According to ωB97M-V/SMD//B3LYP-D4 with 12 explicit outer waters, the aqueous equilibrium [Zn(C2H7NO)(H2O)4]²⁺ ⇌ [Zn(C2H7NO)(OH)(H2O)]⁺ + 2 H2O + H⁺ (ligand, in any protonation state: ethanolamine) (remark: this method missed its lab check; the method's mean absolute error on like measurements is 1.6 log units) has an ionisation constant pKa at 25 °C of 11.9 and a standard Gibbs energy of reaction (ΔrG°) at 25 °C of 67.9 kJ/mol.

According to r2SCAN-D4/SMD//B3LYP-D4 with no outer waters and a literature proton hydration energy, the aqueous equilibrium [Bi(C3H4N2)(H2O)7]³⁺ ⇌ [Bi(C3H4N2)(OH)(H2O)5]²⁺ + H2O + H⁺ (ligand, in any protonation state: imidazole) (remark: the same calculation in ωB97M-V/SMD missed its lab check; the method's mean absolute error on like measurements is 4.0 log units) has an ionisation constant pKa at 25 °C of 0.1.

According to r2SCAN-D4/SMD//B3LYP-D4 with no outer waters and a literature proton hydration energy, the dissociation of C2H4O2 into H⁺ and C2H3O2⁻ in aqueous solution (ligand, in any protonation state: acetate) (remark: the same calculation in ωB97M-V/SMD missed its lab check; the method's mean absolute error on like measurements is 3.4 log units) has an ionisation constant pKa at 25 °C of 8.2.

According to ωB97M-V/SMD//B3LYP-D4 with 12 explicit outer waters plus a DLPNO-CCSD(T) correction found without them, the dissociation of C9H7NO into H⁺ and C9H6NO⁻ in aqueous solution (ligand, in any protonation state: 8-hydroxyquinolinate) (remark: the method's mean absolute error on like measurements is 1.0 log units) has an ionisation constant pKa at 25 °C of 7.9.